Relaxed structures from a DFT study of these cases, among others:
- the reaction HF(g) → HF(surface, split or whole) on 4H-SiC(000-1), with one H on each top C atom, after adsorbing 1.0 HF per nm²
- the removal of one surface atom as SiF(g) on 4H-SiC(000-1), with one H on each top C atom, after adsorbing 1.0 HF per nm²
- the removal of one surface atom as Si(g) on 4H-SiC(000-1), with one H on each top C atom
- the reaction HF(g) → HF(surface, split or whole) on 4H-SiC(000-1), with one H on each top C atom, after adsorbing 2.0 HF per nm²
- the removal of one surface atom as SiF(g) on 4H-SiC(000-1), with one H on each top C atom, after adsorbing 2.0 HF per nm²
- the reaction HF(g) → HF(surface, split or whole) on 4H-SiC(000-1), with one H on each top C atom, after adsorbing 3.1 HF per nm²
- the removal of one surface atom as SiF3(g) on 4H-SiC(000-1), with one H on each top C atom, after adsorbing 3.1 HF per nm²
- the reaction HF(g) → HF(surface, split or whole) on 4H-SiC(000-1), with one H on each top C atom, after adsorbing 4.1 HF per nm²

They can include metastable forms and reference structures, such as a clean host or a free molecule. Learned potentials proposed many of the starting structures, and made any amorphous part.

The surface at one coverage (C48F6H30Si48), relaxed in r2SCAN+rVV10 with the first 36 atoms held:
132
Lattice="10.6518 0 0 -5.3259 9.2248 0 0 0 30" pbc="T T F"
H 0 0 2
H 5.326 0 2
H 2.663 1.537 2
H 7.989 1.537 2
H 0 3.075 2
H 5.326 3.075 2
H -2.663 4.612 2
H 2.663 4.612 2
H 0 6.15 2
H 5.326 6.15 2
H -2.663 7.687 2
H 2.663 7.687 2
Si 0 0 3.491
Si 5.326 0 3.491
Si 2.663 1.537 3.491
Si 7.989 1.537 3.491
Si 0 3.075 3.491
Si 5.326 3.075 3.491
Si -2.663 4.612 3.491
Si 2.663 4.612 3.491
Si 0 6.15 3.491
Si 5.326 6.15 3.491
Si -2.663 7.687 3.491
Si 2.663 7.687 3.491
C 3.551 0 4.114
C 8.877 0 4.114
C 0.888 1.537 4.114
C 6.214 1.537 4.114
C -1.775 3.075 4.114
C 3.551 3.075 4.114
C 0.888 4.612 4.114
C 6.213 4.612 4.114
C -1.775 6.15 4.114
C 3.551 6.15 4.114
C -4.438 7.687 4.114
C 0.888 7.687 4.114
Si 3.551 0 6.008
Si 8.877 0.002 6.001
Si 0.887 1.538 6.005
Si 6.213 1.536 6.006
Si -1.775 3.075 6.008
Si 3.551 3.074 6.002
Si 0.888 4.612 6.008
Si 6.214 4.614 6.001
Si 3.55 6.148 6.006
Si -1.776 6.151 6.005
Si -4.438 7.687 6.008
Si 0.888 7.686 6.002
C 0.001 0 6.638
C 2.659 1.54 6.639
C 7.986 1.535 6.64
C 0.002 3.077 6.646
C 5.327 3.08 6.63
C -2.662 4.613 6.638
C 2.665 4.604 6.642
C 5.323 6.148 6.64
C -0.004 6.152 6.639
C -2.661 7.689 6.646
C 2.664 7.693 6.63
C 0.002 9.217 6.642
Si 10.648 0.003 8.522
Si 2.653 1.539 8.522
Si 7.982 1.536 8.525
Si 0 3.077 8.533
Si 5.333 3.087 8.51
Si 2.673 4.594 8.529
Si 7.985 4.615 8.521
Si 5.319 6.148 8.525
Si -0.01 6.151 8.522
Si -2.663 7.689 8.533
Si 2.67 7.699 8.51
Si 0.01 9.206 8.529
C 4.445 1.537 9.057
C 9.758 1.54 9.138
C 7.096 3.076 9.149
C 1.782 6.149 9.057
C 7.095 6.152 9.138
C 4.433 7.688 9.149
C 1.774 0.008 9.159
C 1.777 3.068 9.192
C -0.889 4.62 9.159
C 4.439 4.606 9.175
C -0.886 7.681 9.192
C 1.776 9.218 9.175
H 4.476 1.555 10.146
H 1.813 6.168 10.146
Si 9.746 1.542 11.023
Si 7.114 3.088 11.04
Si -0.932 4.596 11.046
Si 7.083 6.155 11.023
Si 4.451 7.7 11.04
Si -3.595 9.208 11.046
Si 7.126 0.009 11.074
Si 1.731 3.058 11.093
Si 4.463 4.621 11.074
Si -0.932 7.671 11.093
C 10.631 0.016 11.608
H 3.507 1.547 11.619
C 7.983 1.565 11.626
C -0.043 3.083 11.628
C 7.968 4.629 11.609
H 0.844 6.16 11.617
C 5.32 6.178 11.626
C -2.706 7.696 11.628
H 4.916 0.733 11.838
C 5.47 3.271 11.848
C 2.778 4.405 11.832
H 2.253 5.345 11.839
C 2.807 7.883 11.848
C 0.115 9.018 11.832
C 2.452 1.501 11.851
C -0.211 6.113 11.851
H 4.918 2.356 11.979
H 2.255 6.969 11.982
H 7.992 1.576 12.726
H -0.079 3.072 12.724
H 7.954 4.605 12.707
H 5.329 6.188 12.726
H -2.742 7.684 12.724
H 5.291 9.218 12.707
H 5.68 3.619 12.867
H 2.949 4.177 12.89
H 3.018 8.233 12.867
H 0.285 8.79 12.89
Si 2.431 1.461 13.671
Si -0.232 6.074 13.67
F 3.894 1.626 14.245
F 1.231 6.242 14.245
F 1.858 0.121 14.286
F 1.567 2.607 14.338
F -0.802 4.733 14.286
F -1.097 7.218 14.338

The surface at one coverage (C48F6H30Si48), relaxed in r2SCAN+rVV10 with the first 36 atoms held:
132
Lattice="10.6518 0 0 -5.3259 9.2248 0 0 0 30" pbc="T T F"
H 0 0 2
H 5.326 0 2
H 2.663 1.537 2
H 7.989 1.537 2
H 0 3.075 2
H 5.326 3.075 2
H -2.663 4.612 2
H 2.663 4.612 2
H 0 6.15 2
H 5.326 6.15 2
H -2.663 7.687 2
H 2.663 7.687 2
Si 0 0 3.491
Si 5.326 0 3.491
Si 2.663 1.537 3.491
Si 7.989 1.537 3.491
Si 0 3.075 3.491
Si 5.326 3.075 3.491
Si -2.663 4.612 3.491
Si 2.663 4.612 3.491
Si 0 6.15 3.491
Si 5.326 6.15 3.491
Si -2.663 7.687 3.491
Si 2.663 7.687 3.491
C 3.551 0 4.114
C 8.877 0 4.114
C 0.888 1.537 4.114
C 6.214 1.537 4.114
C -1.775 3.075 4.114
C 3.551 3.075 4.114
C 0.888 4.612 4.114
C 6.213 4.612 4.114
C -1.775 6.15 4.114
C 3.551 6.15 4.114
C -4.438 7.687 4.114
C 0.888 7.687 4.114
Si 3.55 0.002 6.01
Si 8.876 0 6
Si 0.888 1.54 6.01
Si 6.214 1.535 6.003
Si -1.773 3.075 6.012
Si 3.552 3.074 6
Si 0.886 4.612 6.003
Si 6.214 4.612 6.006
Si -1.776 6.149 6.003
Si 3.551 6.149 6.004
Si -4.439 7.688 6.001
Si 0.888 7.686 6.007
C 2.662 1.547 6.649
C 7.988 1.535 6.638
C 5.327 3.07 6.632
C -2.662 4.613 6.644
C 2.66 4.605 6.627
C -0.004 6.148 6.639
C 5.326 6.154 6.636
C -2.663 7.685 6.637
C 2.666 7.689 6.636
C 0 9.222 6.644
C 5.323 9.224 6.633
C 0.007 3.08 6.658
Si 10.648 0.003 8.512
Si 2.668 1.55 8.539
Si 7.988 1.534 8.521
Si 5.332 3.06 8.512
Si 2.66 4.601 8.503
Si 7.981 4.613 8.529
Si -0.012 6.147 8.522
Si 5.327 6.161 8.519
Si -2.668 7.685 8.518
Si 2.674 7.695 8.52
Si 0.005 9.217 8.529
Si 0.008 3.086 8.553
C 1.772 0.006 9.118
C -0.887 1.541 9.136
C 7.097 3.071 9.147
C 4.437 4.609 9.065
C 1.779 6.145 9.066
C 4.444 1.532 9.156
C 1.792 3.099 9.23
C -0.894 4.622 9.179
C 7.092 6.149 9.155
C -0.891 7.677 9.161
C 4.44 7.689 9.172
C 1.779 9.216 9.161
H 4.408 4.603 10.156
H 1.819 6.111 10.157
Si 1.764 0.002 10.991
Si 4.442 1.488 11.044
Si 9.753 1.541 11.019
Si 7.099 3.051 11.035
Si -3.553 6.158 11.046
Si -0.94 7.699 11.047
Si -0.942 4.59 11.07
Si 4.469 7.744 11.07
Si 1.775 9.217 11.057
Si 1.757 3.027 11.159
C 0.024 0.055 11.613
C 2.674 1.482 11.626
C 7.997 1.531 11.615
C -0.042 3.066 11.645
C 7.937 4.596 11.636
C -2.698 7.714 11.595
C 0.001 9.178 11.632
H 0.811 6.219 11.672
C 5.427 2.857 11.803
H 4.87 5.416 11.794
C 5.423 6.341 11.818
H 2.325 6.864 11.827
C 2.778 7.846 11.824
H 4.874 3.78 11.851
C -0.254 6.152 11.863
H 3.385 4.799 12.137
C 2.46 4.295 12.398
H 1.738 5.094 12.522
H 0.045 0.062 12.712
H 2.682 1.369 12.719
H 8.006 1.546 12.715
H -0.098 3.024 12.741
H 7.907 4.581 12.735
H -2.735 7.751 12.689
H -0.002 9.208 12.731
H 5.617 2.565 12.84
H 5.581 6.584 12.877
H 2.919 8.115 12.879
Si -0.391 6.206 13.676
Si 2.653 3.682 14.118
F -0.074 4.806 14.346
F -1.813 6.581 14.254
F 0.628 7.238 14.299
F 4.022 2.947 14.405
F 1.548 2.634 14.539
F 2.613 4.888 15.132
